| Compound | Symmetry | Theory | Result |
|---|---|---|---|
| RhMg11Sr | No. 12 | r2SCAN | EFG tensor eigenvalue V_zz for Sr -1.85 ×10²¹ V/m²; asymmetry parameter η of the Sr EFG tensor 0.96; unsigned quadrupole coupling constant (QCC) of Sr 13.6 MHz; maximum strontium nuclear quadrupole resonance (NQR) frequency 2.09 MHz; EFG tensor eigenvalue V_zz for Rh -1.46 ×10²¹ V/m²; asymmetry parameter η of the Rh EFG tensor 0.19 |
| PuCuAg2Cl8 | No. 2 | r²SCAN+rVV10 | minimum copper–chlorine bond distance d_min 2.30 angstrom; minimum silver–chlorine bond distance d_min 2.59 angstrom; minimum plutonium–chlorine bond distance d_min 2.59 angstrom |
| Fe2ScB2C | No. 139 | r2SCAN | per-atom electron population of the occupied Sc(3d) states 1.7; occupied Sc 3d band centre relative to E_F -3.06 eV; per-atom electron population of the occupied Fe(3d) states 6.8; occupied Fe 3d band centre relative to E_F -2.41 eV; per-atom electron population of the occupied B(2p) states 2.7; occupied B 2p band centre relative to E_F -4.46 eV |
| CeOF | No. 129 | r²SCAN+U | minimum cerium–oxygen bond distance d_min 2.37 angstrom; minimum cerium–fluorine bond distance d_min 2.60 angstrom |
| Sr2LiIO6 | No. 12 | r2SCAN | per-atom electron population of the occupied I(5p) states 1.4; mean energy of the filled iodine 5p states measured from the valence band edge -5.83 eV; per-atom electron population of the occupied O(2p) states 5.1; mean energy of the filled oxygen 2p states measured from the valence band edge -2.07 eV |
| YLaSr2 | No. 99 | r2SCAN | unscreened Drude plasma frequency ħω_p 1.59 eV; lowest unscreened intraband plasma energy over electric-field directions 0.72 eV; ħω of the lowest plasmon 9.15 eV; −ε_1/ε_2 at 633 nm 0.44; percentage of solar radiation absorbed by an opaque slab 40 %; visible light transmission (VLT) through a 10 nm film 35 % |
| Zn6MgLa2 | No. 164 | r2SCAN | unscreened Drude plasma frequency ħω_p 4.48 eV; ħω of the lowest plasmon 12.06 eV; −ε_1/ε_2 at 633 nm 0.57; percentage of solar radiation absorbed by an opaque slab 32 %; visible light transmission (VLT) through a 10 nm film 23 %; width of the hyperbolic region 0.00 eV |
| TmAlGe | Cmcm | r2SCAN | elastic tensor component C11 180 GPa; elastic tensor component C12 64.0 GPa; elastic tensor component C13 35.3 GPa; elastic tensor component C22 156 GPa; elastic tensor component C23 42.9 GPa; elastic tensor component C33 214 GPa |
| ReCa2LiN4 | No. 11 | HSE06 | theoretical lowest direct bandgap 2.78 eV; theoretical electronic band gap E_g with SOC included 2.74 eV; theoretical SOC-corrected minimum direct gap 2.79 eV |
| CrBr2Cl | No. 12 | r²SCAN+U+rVV10 | local magnetic moment on Cr 2.80 μ_B; local magnetic moment on Br -0.05 μ_B |
| AcY2Li3S6 | No. 12 | r²SCAN shifted to the HSE06 gap | n (λ = 589 nm, E nearly ⊥ ab) 2.31; n (λ = 589 nm, E at 3° to a) 2.41; n_b(589 nm) 2.41 |
| Mn2CeSi2 | No. 139 | r2SCAN | real permittivity ε′ at 633 nm 11; imaginary part of the dielectric function at 633 nm 21 |
| Pd3RhMg4 | No. 166 | r2SCAN | per-atom electron population of the occupied Rh(4d) states 9.0; occupied Rh 4d band centre relative to E_F -2.13 eV; per-atom electron population of the occupied Pd(4d) states 9.6; occupied Pd 4d band centre relative to E_F -3.43 eV |
| Na3Y2PaSe6 | C2/m | r²SCAN+rVV10 | cell volume per atom 25.4 Å^3/atom |
| Ga5Rh | No. 140 | r2SCAN | cell volume per atom 16.7 Å^3/atom |
| MnAs2O6 | No. 162 | r²SCAN+U | mean atomic spin moment of manganese including its induced spin density 5 μ_B |